When Eu3Rh8B6 (Fmmm) is calculated with DFT-r2SCAN, the Fermi-level density of states is 0.53 per eV per atom.
When Rb2AgCl2F2 (I4/mmm) is calculated with DFT-r2SCAN, the Fermi-level density of states is 0.12 per eV per atom.
We ran DFT-r2SCAN on orthorhombic Au1 Ba1 Ga2 Si1 (Imm2) and found that its Fermi-level density of states is 0.34 per eV per atom.
We ran DFT-r2SCAN on orthorhombic Cu3 Ir2 Zn3 (Pmmm) and found that its Fermi-level density of states is 0.25 per eV per atom.